Task: estimate the r²SCAN+rVV10 result for HgPuH₂Cl₈ in P1̄.
Answer: occupied H 1s band center relative to the valence band maximum -5.48 eV, Cl 3p orbital occupancy per atom 5.3 and occupied Cl 3p band center relative to the valence band maximum -1.89 eV

Task: estimate the r²SCAN+rVV10 result for RaAc₂ZnS₅ in I4/mcm.
Answer: occupied S 3p band center relative to the valence band maximum -1.80 eV

Task: estimate the DFT-r2SCAN result for Ta₂Nb₃ in Fmmm.
Answer: hyperbolic window width 0.00 eV and average interband contribution to Im(ε) in the 800–2500 nm range 13

Task: estimate the DFT-r2SCAN result for Ba5H(BO3)3 in C2221.
Answer: E_hull 0.0 meV/atom, cohesive energy (E_coh) 6.00 eV/atom and ρ 4.81 g/cm^3

Q: What does r²SCAN+U+rVV10 give for LiTi₃Cl₈ in Cm?
A: The average volume per atom is 22.1 Å³/atom.

Q: What does r²SCAN+rVV10 give for La₆AsP₂Te₃ in C2/m (remark: metallic, and in good metals electrons carry most of the heat)?
A: The B/G ratio is 1.79, the longitudinal sound velocity is 4.41 km s⁻¹, the shear wave velocity is 2.50 km s⁻¹, the mean acoustic wave velocity is 2.78 km s⁻¹, the Debye temperature is 264 K and the minimum lattice thermal conductivity is 0.53 W/mK.

Task: estimate the DFT-r2SCAN result for CrPd₉Cu₂ in P4/mmm.
Answer: average atomic basin volume of chromium from Bader analysis 10.5 Å³, average atomic basin volume of palladium from Bader analysis 15.5 Å³ and average atomic basin volume of copper from Bader analysis 11.2 Å³

Task: estimate the DFT-r2SCAN result for CaNiGe₂ in Cmcm.
Answer: Ca 3d partial density of states at the Fermi level per eV per Ca atom 0.27, Ni 3d partial density of states at the Fermi level per eV per Ni atom 0.53, Ge 4s partial density of states at the Fermi level per eV per Ge atom 0.049 and Ge 4p partial density of states at the Fermi level per eV per Ge atom 0.34